{"compound": "methylated amorphous SiO2 with 2.8 Si-CH3/nm² and 1.4 OH/nm² (model of SiOCH)", "system": "reaction [C2H3O2]* + Ru(EtCp)2 → EtCp* + [C2H3O2]Ru(EtCp) (Ru(EtCp)2 = bis(ethylcyclopentadienyl)ruthenium) at a full inhibitor layer of acetic acid (bound by AcOH + OH* → C2H3O2* + H2O; 0.7 per nm²), 1.45 nm² slab cell, gas phase at 10 Pa", "method": "transition-state theory on r2SCAN+rVV10", "remark": "not checked against measurements; a higher saddle may lie on the way; from a constrained structure, not a true saddle; one patch of a glass that a learned potential made; the slab may have a lower form; with estimated vibrations", "log10 of the prefactor of the reaction from the adsorbed state in s⁻¹ at 250 °C": 13.2, "common logarithm of the forward reaction rate coefficient (per second, from the adsorbed state) at 250 °C": -15.7}
{"compound": "Ni(CO)4* on Si-terminated NiSi2(111)", "method": "r2SCAN+rVV10//rev-vdW-DF2", "remark": "the same calculation in rev-vdW-DF2 missed its lab check on binding energies", "Gibbs adsorption energy within the harmonic approximation at 200 °C and 10 Pa [eV]": 0.78, "Gibbs adsorption energy within the harmonic approximation at 300 °C and 10 Pa [eV]": 1.02, "Gibbs adsorption energy within the harmonic approximation at 400 °C and 10 Pa [eV]": 1.25}
{"compound": "polar o-phase of Hf0.5Zr0.5O2 (Pca2_1) with Si substituting 3.12% of the cations and 1.56% of the O sites left vacant without charge compensation", "system": "fully relaxed, single Zr16Hf15SiO63 SQS", "method": "r2SCAN+rVV10", "cell volume normalized per cation site [Å^3]": 33.51, "average anion off-centering along the polar direction, relative to the fluorite sites [Å]": 0.268}
{"compound": "GaAs (F-43m) with Mg on 3.12% of the Ga sites (6.9×10²⁰ cm⁻³)", "system": "periodic array of neutral dopants, at the undoped r2SCAN lattice, no spin-orbit coupling", "method": "TASK on r2SCAN geometries", "remark": "not checked against measurements", "depth of EF below the valence-band edge for rigid undoped-host bands with the same hole count [eV]": 0.236, "Fermi-level density of states N(EF) for the same number of holes in rigid host bands [per eV per cm³]": 4.6e+21}